With r²SCAN+U+rVV10, we obtain for orthorhombic CuMoO$_6$Te (P2$_1$2$_1$2) a net magnetic moment of 0.11 μB/atom.
With r2SCAN, we obtain for La2MnC2 (C2/m) a net magnetic moment of 0.00 μB/atom.
With r2SCAN, we obtain for rhombohedral Bi$_8$O$_{27}$Rh$_8$ (R3m) a net magnetic moment of 0.00 μB/atom.
Calculations on monoclinic Cs$_3$Se$_6$TlU$_2$ (C2/m) with r²SCAN+rVV10 yield a net magnetic moment of 0.00 μB/atom.
With r²SCAN+U, we obtain for trigonal BaF$_6$V$_2$ (P$\bar{3}$1m) a net magnetic moment of 0.00 μB/atom.
Calculations on tetragonal MnPdPt$_2$ (P4/mmm) with r2SCAN yield a net magnetic moment of 0.00 μB/atom.
Calculations on Ta4NbSe10 (R3m) with r²SCAN+rVV10 yield a net magnetic moment of 0.27 μB/atom.
Calculations on monoclinic C$_6$H$_6$MnN$_4$S$_2$ (P2$_1$/c) with r²SCAN+rVV10 yield a net magnetic moment of 0.00 μB/atom.